## Tm2Ni2Al (Immm, No. 71)
r2SCAN results
net moment: 0.66 μB per atom

## Pt2Co3Ni2Al7 (P2/m, No. 10)
TPSS results
net moment: 0.20 μB per atom

## Pt2Co3NiCu2Ru8 (I4mm)
r2SCAN results
remark: doubtful: the cell isn't fully relaxed
net moment: 0.65 μB per atom

## Co3PdNi (R3m, No. 160)
MS-B86bl results
net moment: 1.28 μB per atom